{"formula": "amorphous 2:3:1 indium-gallium-zinc oxide", "case": "O atom (bonded to 2 In and 2 Ga at 1.90 to 2.30 Å), melt-quench model no. 6, without defects", "xc": "LAK on r2SCAN geometries", "remark": "such values missed their lab check; a learned potential made the glass", "C_Q (e²qQ/h) of ¹⁷O [MHz]": 2.82}